DFT results

Within PBEsol, diffusion of the pair of substitutional Mn and a vacancy on Al sites along the Σ5 (310)[001] symmetric tilt grain boundary in CsCl-type IrAl (remark: not checked against measurements) is found to have a point-defect segregation energy from bulk IrAl (negative if exothermic) of 0.46 eV.